According to r2SCAN-D4//ωB97X-D3(BJ), electron-impact cracking of CF3CF=CHF gas to CHFCFCF2⁺ + F + 2e⁻ (parent molecule: (Z)-1,2,3,3,3-pentafluoropropene) has a thermochemical threshold Eth(0 K) of 12.74 eV.
According to RPBE ΔSCF on r2SCAN+rVV10 geometries, a C atom (in C8H13Pt; bonded to 3 H and Pt; C-Pt 2.06 Å) of reacted Pt(MeCp)Me3 (split into C8H13Pt (on Si) and CH3 (on Si)) on clean NiSi(010) (Pnma setting, b the shortest axis) (coverage 0.89 per nm²) (remark: not checked against measurements; the thin slab distorts; the surface is metastable, as it has a lower form; other products may be lower) has a C 1s binding energy shift relative to C bonded to 3 H and Pt in gas-phase MeCpPtMe3, with the work function of the adsorbate-free surface added of -0.62 eV.